Calculated properties

With HSE06 ΔSCF on r2SCAN+rVV10 geometries, we obtain for an O atom (in C6H20HfN3O3Zr; bonded to Hf and Zr) of the adsorbed product of the step Hf-O-H* + Zr(NMe2)4 → Hf-O-Zr(NMe2)3* + HNMe2 (earlier: HfCl4 binds at O-H and loses Cl as HCl, then H2O replaces the grafted group's Cl with OH, releasing HCl (three times)) on α-cristobalite SiO2(101) surface with 4.9 single silanol groups per nm² (0.61 nm⁻² coverage) (remark: its lab check passed, but had no case like this; the product may have lower forms) a binding energy Eb of the oxygen 1s level with respect to the vacuum level of the surface without adsorbates (calibrated to one measured line) of 535.48 eV and a ΔBE(O 1s) vs. the substrate peak of -2.47 eV. Calculations on an O atom (bonded to C, and to Al of the surface; accepting an H bond from O) of intact adsorbed acetylacetone (enol) on amorphous Al2O3 with 7.2 OH per nm² (coverage 0.90 per nm²) with PBEsol ΔSCF on r2SCAN+rVV10 geometries (remark: one small patch, and a learned potential made the glass; the surface is metastable, as it has a lower form) yield a binding energy Eb of the oxygen 1s level with respect to the vacuum level of the surface without adsorbates (calibrated to one measured line) of 537.97 eV and a ΔBE(O 1s) vs. the substrate peak of 1.93 eV.